Calculated properties

Mg2Cu2Si (C2/c, #15) | DFT (r2SCAN) | resistivity × MFP, worst axis 18.9 ×10⁻¹⁶ Ω m²
MnAu6Sn (P4/mmm, #123) | DFT (r2SCAN) | resistivity × MFP, worst axis 15.5 ×10⁻¹⁶ Ω m²
Sr2AuIn7 (P4mm, #99) | DFT (r2SCAN) | resistivity × MFP, worst axis 83.0 ×10⁻¹⁶ Ω m²
LiTi3S6 (P-3m1, #164) | r²SCAN+rVV10 | resistivity × MFP, worst axis 512 ×10⁻¹⁶ Ω m²
ordered Hf0.5Zr0.5Sn2 (Amm2, #38) | DFT (r2SCAN) | resistivity × MFP, worst axis 52.0 ×10⁻¹⁶ Ω m²
La7Co2Ag2 (Imm2, #44) | DFT (r2SCAN) | resistivity × MFP, worst axis 48.7 ×10⁻¹⁶ Ω m²
Sc5SbTe4 (Immm, #71) | r²SCAN+rVV10 | resistivity × MFP, worst axis 15.8 ×10⁻¹⁶ Ω m²
Sr2Zn4GaSi3 (P-4m2) | DFT (r2SCAN) | resistivity × MFP, worst axis 107 ×10⁻¹⁶ Ω m²
VCr3 (Cmcm, #63) | DFT (r2SCAN) | resistivity × MFP, worst axis 13.8 ×10⁻¹⁶ Ω m² | spin polarization of the current 0.0 %
NbPSe (Immm, #71) | DFT (r2SCAN) | resistivity × MFP, worst axis 40.2 ×10⁻¹⁶ Ω m²
YAu2Al5 (Immm) | DFT (r2SCAN) | resistivity × MFP, worst axis 23.4 ×10⁻¹⁶ Ω m²
Sr2IrIn2 (C2/m, #12) | DFT (r2SCAN) | resistivity × MFP, worst axis 55.3 ×10⁻¹⁶ Ω m²